r2SCAN gives Gd3(SeO3)4F in P63mc a formation energy per atom of -2.17 eV atom⁻¹.
r2SCAN + spin-orbit coupling predicts that hole carriers in Na(CH₄ON₂)Cl·H₂O in C2 (remark: The holes are so heavy that they may hop rather than move in bands, which the calculation assumes) has a thermopower at room temperature for a doping level of 1e+18 cm⁻³ of 746 uV/K, a thermopower at room temperature for a doping level of 1e+19 cm⁻³ of 547 uV/K, a thermopower at room temperature for a doping level of 1e+20 cm⁻³ of 349 uV/K and a thermopower at room temperature for a doping level of 1e+21 cm⁻³ of 159 uV/K.
HSE06 + spin-orbit coupling predicts that conduction-band electrons in ordered Sn₀.₈₇₅Ge₀.₁₂₅O₂ in Immm has a maximum S²σ/τ at room temperature of 2.0 ×10¹⁰ W/(m K² s), a maximum S²σ/τ at 600 K of 5.6 ×10¹⁰ W/(m K² s) and a maximum S²σ/τ at 900 K of 10 ×10¹⁰ W/(m K² s).
HSE06 + spin-orbit coupling predicts that conduction-band electrons in CuHg₂AlSe₄ in I4̄ has a thermopower at 600 K for a doping level of 1e+18 cm⁻³ of -283 uV/K and a thermopower at 600 K for a doping level of 1e+19 cm⁻³ of -119 uV/K.